Computed values

Q: What does r²SCAN+rVV10 give for the etch step (*O)2SiF2 + HF(g) + MeOH(g) → (*O)SiF3 + *OH + CH3OH(g) (HF breaking the Si-O back bond, with MeOH as the proton's relay) on (0001) face of alpha-quartz SiO2 bearing 9.7 geminal silanols per square nanometer (1.44 nm² cell) (remark: this method missed its lab check on barriers; a higher saddle may lie on the way; a lower path may exist)?
A: The activation barrier (from the adsorbed state) is 1.52 eV, the transition-state energy (relative to the separated reactants) is -0.02 eV, the reverse barrier (from the adsorbed products) is 0.64 eV and the overall barrier (largest rise from any state to a later one, desorption included) is 1.52 eV.

Task: estimate the rev-vdW-DF2//r²SCAN+rVV10 result for the etch step (*Si)(*SiH)SiH2 → the surface without it + SiH2(g) (SiH2 leaving; once the site has reacted with 1 H2) on (110) surface of silicon with every outermost atom terminated by a single hydrogen atom (1.25 nm² cell) (remark: r2SCAN+rVV10 missed its lab check on barriers; no saddle was found).
Answer: activation barrier 3.03 eV